Within r2SCAN molecular dynamics, the recoil ejection of RuO from the surface of O/Ru(0001) at a coverage of 1.3 atoms/nm² (whole RuO group kicked away from the surface along its normal, ligands shared with neighbours included, 9 Ru-Ru and 2 O-Ru surface bonds, Ru 1.09 Å below the topmost atom, 0.76 nm² slab cell at 0 K, single trajectory, 10.3 eV recoil, fragment = kicked atoms and clinging ligands, less whatever has broken away) is found to have a kinetic energy of the departing fragment along the surface normal at t = 167.72 fs of 0.70 eV. A C atom (in C2H6Ga; bonded to 3 H and Ga; one of 2 alike) of reacted GaMe3 (split into C2H6BrGa (with Br from the slab, with no bond to the surface) and CH3 (on Si)) on Br-terminated Si(100)-(2×1) (one Br per dimer atom) (θ = 0.85 nm⁻²) was studied in r2SCAN ΔSCF on r2SCAN+rVV10 geometries (remark: not checked against measurements; other products may be lower), where its C 1s binding energy shift with respect to C bound to 3 H and one Ga in gaseous trimethylgallium equals -0.52 eV, its ΔE$_{IS}$(C 1s) vs. C bonded to 3 H and Ga in gaseous GaMe3 equals 0.75 eV and its C 1s CLS final-state contribution (ref. C bonded to 3 H and Ga, gaseous TMGa) equals -1.27 eV. Within PBEsol on r2SCAN geometries, one impact of a neutral 35 eV Ar atom on Cl-covered Cu(111) (9.1 Cl nm⁻², added to the bare surface) (incidence angle 0° from the normal, aiming point displaced 0.1 Å from the centre of the widest gap between the outermost atoms, closest approach of the incident line 0.09 Å to Cu 0.5 Å down and 1.39 Å to Cu 2.5 Å down from the top, substrate temperature 0 K, at the moment of largest force on the projectile) (remark: not checked against measurements; one trajectory, not a mean) is found to have a potential energy V (zero for the slab at rest with the projectile far away) of 22.20 eV. The reaction Hf-N + H2 → Hf-H + H-N of one molecule with one Hf-N bond in Hf$_2$Si$_2$O$_5$N$_2$ (amorphous) (site selected as typical, Hf–N distance 2.41 Å, first shell of 5 O and 3 N for the attacked Hf, 2 Si and 2 Hf for the leaving N, Hf–N–neighbor angles 90°, 97°, 129°) was studied in PBE0-D3(BJ) on r2SCAN+rVV10 geometries (remark: a learned potential made the glass; the attacked bond doesn't fully break; the search may have missed a lower form; the product is barely a minimum), where its theoretical Γ-point electronic gap of the cell in the reaction's final state equals 5.04 eV. the decomposition of CH$_3$Br* to CH$_3$* and Br* on the Sc/Si-terminated (010) surface of ScSi indexed with c < a < b was studied in RPBE//rev-vdW-DF2 (remark: not checked against measurements), where its surface reaction energy ΔE, each adsorbate in its own cell equals -2.56 eV. Pt on C's site in C (Fd-3m) (charge -1, 3 unpaired electrons) was studied in r2SCAN + T-matrix (remark: not checked against measurements; leaves out scattering by the defect's spin or reorientation), where its lowest phonon scattering resonance frequency (sharp or broad) from phase-shift analysis equals 4.7 THz. COOH on (CH$_3$)$_3$CN-precovered Mo(110) (1.7 (CH$_3$)$_3$CN/nm²) (surface cell area 1.75 nm²) was studied in rev-vdW-DF2 (remark: this method missed its lab check on clean surfaces; the clean surface's cell may differ in width), where its weakening of adsorption relative to the clean surface (positive if weaker) equals -0.10 eV. Within r²SCAN, germanium-doped diamond (Fd-3m, 3.12% of C sites substituted, 5.5×10²¹ cm⁻³) (neutral dopants on a regular lattice, r2SCAN cell of the dopant-free crystal, SOC off) (remark: not checked against measurements) is found to have a host-band free-carrier density normalised to the dopant density of 0.00. Within ωB97M-V//r2SCAN+rVV10, the ligand transfer F* + SiHCl(CH3)2 → Cl* + SiHF(CH3)2, which hands Cl to a top Cd atom (originally bonded to 7 F) on CdF$_2$(111) (1.50 nm² surface cell) (remark: not checked against measurements) is found to have an adsorption energy of the unreacted molecule (negative = exothermic) of -0.51 eV, a reaction energy from the separated reactants to the separated products of -1.15 eV, an E(adsorbed products) − E(separated reactants) of -1.59 eV and a product desorption energy of 0.44 eV. A gain peak (mostly the C-C stretch of CH bonded to two C and Ru) in the infrared difference spectrum (after less before, reacting groups only, field normal to the surface, 20 cm-1 line width) of the step RuCp2 → Ru(C5H5)* + C5H5* on clean Rh(111) (cell area 1.0 nm²) was studied in r2SCAN+rVV10 (remark: not checked against measurements; the product may have lower forms), where its ΔI$_{IR}$ gained per cell (equal-height single line) equals 5.2 km/mol. the F⁻/NH$_4$⁺ etching of the Ge-H bond of the GeH(SiH$_3$)$_2$-H cluster (model for SiGe) in water (explicit solvation by 3 extra waters, 1 molar etchant in preassociated form, direct channel, not via an adduct) was studied in ωB97M-V/C-PCM//B3LYP-D4 (remark: this method missed its lab check; the change with temperature is unreliable; ωB97M-V's barriers for Ge and SiGe are far above those from measured etch rates), where its log10 of the pseudo-first-order Eyring rate constant per bond in s⁻¹ at 80 °C and 1 mol/L preassociated etchant equals -10.7. A Ga atom (bonded to 4 O; 2.89 Å from the defect) at an O vacancy holding two H (charge 0; as two H on metals; the missing O was bonded to 1 In, 1 Ga and 1 Zn; nearest metals Ga at 1.7 Å, Zn at 2.1 Å, In at 2.3 Å, Ga at 3.3 Å and Ga at 3.7 Å) in amorphous indium gallium zinc oxide with an atomic ratio of In:Ga:Zn = 1:4:1 was studied in LAK on r2SCAN geometries (remark: such values missed their lab check; a learned potential made the glass), where its ⁷¹Ga QCC (C_Q) equals 17.1 MHz.